First-principles data

Task: estimate the r2SCAN+rVV10 result for a short-circuited Mo(110)/wurtzite Al0.67Sc0.33N(0001)/Mo(110) capacitor (8 cation planes thick, ordered alloy with zigzag chains of the rarer cation, bcc Mo strained to fit the film, abrupt single-domain model, with Ta in place of the metal of the electrode's first plane at its top interface, polarized toward the top interface, at the interface that the polarization points toward) (remark: not checked against measurements).
Answer: areal density of N(film)–Ta(electrode) contacts 1.2 per nm², shortest contact distance between film N and electrode Ta atoms 2.89 angstrom, average length of interfacial contacts between N atoms of the film and Ta atoms of the electrode 2.89 angstrom, areal density of Al(film)–Ta(electrode) contacts 16.9 per nm², shortest contact distance between film Al and electrode Ta atoms 2.89 angstrom and average length of interfacial contacts between Al atoms of the film and Ta atoms of the electrode 3.09 angstrom